Calculated properties

largely disordered CdNb/amorphous HfO2 gate stack, with 7 O/nm² at the interface
functional: r²SCAN
remark: a learned potential made the glass; this method failed its lab check
WF_eff: 4.165 eV